Simulation summary

With r2SCAN+rVV10, we obtain for P substituting for S (site 2 of 2) in Ga3Se2S (P3m1) (1 in 6) (remark: doubtful) a M_tot per cell of 0.125 μB and a largest local spin magnetic moment μ_spin of 0.040 μB.

With DFT (r2SCAN), we obtain for lead on the niobium site in ζ-Nb2O5 (1 in 8) a M_tot per cell of 1 μB and a largest local spin magnetic moment μ_spin of 0.532 μB.

With optB86b-vdW, we obtain for palladium on the lithium site in ferroelectric LiNbO3 (1 in 14) a M_tot per cell of 0.999 μB and a largest local spin magnetic moment μ_spin of 0.734 μB.

With LDA+U, we obtain for manganese on the zinc site in LiNbO3-type ZnTiO3 (R3c) (25% Mn) a M_tot per cell of 5 μB and a largest local spin magnetic moment μ_spin of 4.043 μB.